ωB97X-D3(BJ) run on the reactant complex of the gas-phase ligand exchange W((CH3)3CN)2(N(CH3)2)2 + SiH2Cl2 → W((CH3)3CN)2(N(CH3)2)Cl + SiH2ClN(CH3)2, singlet finished: W–N distance (bond broken in the reaction) = 2.13 angstrom, Mayer bond order for the tungsten–nitrogen bond that undergoes cleavage in the reaction = 0.60, Si–Cl distance (bond broken in the reaction) = 2.12 angstrom, Mayer bond order for the silicon–chlorine bond that undergoes cleavage in the reaction = 0.92, W–Cl distance (bond formed in the reaction) = 2.96 angstrom, Mayer bond order of the W–Cl bond formed in the reaction = 0.24
B3LYP-D4/C-PCM run on the third intermediate in the aqueous cleavage of the W-N bond of WO2(OH)-NHWO2OH (a cluster model of the oxidised surface of a nitride of W) by HO2⁻ (keeping its O-O bond), 3 further explicit waters, etchant at 1 mol/L, a path on which the metal first binds the new group; at this point: with the bond whole and a new group other than water on the metal finished: W-N bond distance (bond to the leaving group) = 2.215 angstrom